DFT results

MnPd5Zn6 (space group Immm); r2SCAN meta-GGA; magnetic moment per atom 0.31 μB per atom
CrThS3 (space group Pnma); r2SCAN meta-GGA; magnetic moment per atom 0.00 μB per atom